Computed values

Sc2FeAl4Ge2 (I4/mmm), (100) surface, 6.0 Å film by PBEsol+DMFT → largest lasting moment of a d shell in the paramagnet 0.692 μB, largest instantaneous moment of a d shell 1.818 μB, mass enhancement of the quasiparticles 1.321
YNbO4 (P2/c), neutral Nb-on-Y antisite, 24-atom cell, from the pure elements by r²SCAN → formation energy 5.34 eV
AuCa2Pt (P4/mmm), (110) surface, 12.4 Å thin film by GGA-PBEsol (remark: doubtful) → density of states within about 0.2 eV of the Fermi level 0.457 states/eV per atom
AuRh3Y2 (R-3m), Pd_{Au}, 1-in-4 replacement by r²SCAN → lattice constant a 5.377 Å, lattice constant c 13.04 Å, mean distance from the doped site to its 6 nearest neighbours 2.650 Å, change in volume per atom -0.633 %
Mo2S7Se3W3 (Cm), two-dimensional crystal, thickness 1 layer by optB88-vdW → formation energy -0.85 eV per atom
Fe4Pt5 (I4/mmm) by GGA-PBEsol → density of states within about 0.4 eV of the Fermi level 0.987 states/eV per atom, spin polarisation near the Fermi level -42.21 %, largest spin moment on one atom 2.927 μB
CF2Ti2, neutral V_{F} in a sheet, supercell of 45 atoms by r2SCAN+D3(BJ)-ATM (remark: doubtful) → work function 4.46 eV
La3W2N6 (I4/mmm), (101) surface, 7.8 Å film by r2SCAN+SOC (remark: doubtful: it includes the strain energy of another functional's geometry) → surface energy 1.35 J/m²
FeZr3 (Cmcm), (100) surface, 6.5 Å thin film by GGA-PBEsol → work function 3.49 eV
TaNi2P2, (11-20) film, about 15 Å thick (on the ordered crystal's own axes), with Pt for the outermost Ni by GGA-PBEsol → work function 4.98 eV
BaAg2BSe4 (I-42m) by r²SCAN → volume 23.6 Å³ per atom
TaSn2Pt2Se10 (P-3m1) by optB88-vdW → density of states within about 0.4 eV of the Fermi level 0.224 states/eV per atom
CuNi (R-3m) by GGA-PBEsol → density of states within about 0.4 eV of the Fermi level 1.053 states/eV per atom, spin polarisation near the Fermi level -39.83 %, largest spin moment on one atom 0.448 μB
Ag3In3Mg (R-3) by GGA-PBEsol → volume 21.6 Å³ per atom
zirconium(IV) selenide (P63mc) by PET-OMAD-S+D3(BJ) (machine-learned potential) → volume 22.9 Å³ per atom
Ag2AlGaSSe3 (P1) by GGA-PBEsol → onset of strong absorption (10 per μm) 2.259 eV, reflectance at 589 nm 29.40 %, refractive index at 589 nm 3.339, extinction coefficient at 589 nm 0.301, refractive index at 193 nm 1.981, extinction coefficient at 193 nm 2.061